Simulation summary

1. Li4CuPu3S8 (space group R-3m): r2SCAN EFG tensor eigenvalue Vzz for Cu 0.32 ×10²¹ V/m², EFG asymmetry parameter η at the Cu site 0.00, abs(CQ) for Cu 1.70 MHz, Cu NQR frequency ν_NQR (highest line) 0.852 MHz
2. Pd5In (space group P-62m): r2SCAN enthalpy of formation -0.33 eV/atom
3. hexagonal BaMgCu (space group P-62m, hexagonal): r2SCAN occupation n_5p per Ba atom 6.0, barycentre of the filled part of the Ba 5p band referenced to the Fermi energy -13.93 eV, occupation n_3d per Cu atom 9.9, barycentre of the filled part of the Cu 3d band referenced to the Fermi energy -2.80 eV
4. orthorhombic La3CuO2Se3 (space group Pnma, orthorhombic): r2SCAN Eg (r2SCAN, no SOC) 1.04 eV
5. monoclinic Nb4Zn (space group C2/m, monoclinic): r2SCAN real part of the relative permittivity at 633 nm -8.5, imaginary permittivity ε″ at 633 nm 26
6. orthorhombic Au8Sn (space group Immm, orthorhombic): r2SCAN unscreened Drude ħω_p 6.96 eV, lowest of the three principal unscreened plasma energies 6.78 eV, −ε′/ε″ (633 nm) 1.8, total solar absorptance of an opaque surface 22 %, visible light transmittance of a 10 nm film 41 %, width of the hyperbolic region 0.00 eV
7. orthorhombic Sr2PdGa3 (space group Pmm2, orthorhombic): r2SCAN C11 51.8 GPa, C12 27.0 GPa, C13 43.7 GPa, C22 107 GPa, C23 42.7 GPa, C33 93.8 GPa
8. tetragonal YCu4P3 (space group P4/mmm, tetragonal): r2SCAN real part of the relative permittivity at 633 nm 7.7, imaginary permittivity ε″ at 633 nm 16
9. C13H9N5O5Zn (space group C2/c): r2SCAN+rVV10 enthalpy of formation -0.22 eV/atom
10. monoclinic NaNi(SO4)F·2H2O (space group P21/m, monoclinic): r2SCAN+U largest spin magnetic moment in an atom-centered sphere 1.73 Bohr magnetons, average spin splitting in the highest 1 eV of occupied states 0.015 eV, mean spin splitting ⟨ΔEs⟩ of the empty bands (lowest 1 eV) 0.003 eV, E(best non-AM order) − E(best AM order) -0.1 meV per magnetic atom
11. monoclinic Sr2CeNpS6 (space group P21/c, monoclinic), neptunium-237 Mössbauer spectra: r2SCAN+rVV10 Np IS vs. NpAl2 -6 mm/s
12. monoclinic RbPaAt6 (space group C2/m, monoclinic): r2SCAN+rVV10 atomic volume 50.4 Å3/atom
13. triclinic K2CaSi4O10 (space group P-1, triclinic): r2SCAN occupation n_3p per K atom 6.0, DOS-weighted average of E − E_VBM over occupied K 3p states -11.16 eV, occupation n_3p per Si atom 0.9, DOS-weighted average of E − E_VBM over occupied Si 3p states -4.49 eV, occupation n_2p per O atom 5.2, DOS-weighted average of E − E_VBM over occupied O 2p states -2.51 eV
14. monoclinic RbNa3Cu2P2 (space group Pm, monoclinic): r2SCAN electron effective mass me* along the b direction 0.13 m_0, electron effective mass along a direction 5° from the reciprocal axis c* 0.44 m_0, electron effective mass at 5° from the a axis 0.74 m_0
15. triclinic NbVPd (space group P-1, triclinic): r2SCAN C11 296 GPa, C12 136 GPa, C13 143 GPa, C22 275 GPa, C23 159 GPa, C33 308 GPa
16. monoclinic Sr8Mg2Zn (space group C2/m, monoclinic): r2SCAN atomic volume 44.0 Å3/atom